Mo2Ba3O8 (C2, no. 5) was studied in r²SCAN+U, where its largest atom-resolved magnetic moment equals 0.42 μ_B, its magnetisation μ0M equals 0.00 T and its magnetic energy difference ΔE = E_other − EFM (lowest-energy other order) equals -1 meV per magnetic atom.

WCrTe4 (P-6m2, no. 187) was studied in r²SCAN+rVV10, where its largest atom-resolved magnetic moment equals 2.85 μ_B, its magnetisation μ0M equals 0.00 T, its magnitude of the spin polarisation of the Fermi-level density of states equals 0.00 % and its magnetic energy difference ΔE = E_other − EFM (lowest-energy other order) equals -149.4 meV per magnetic atom.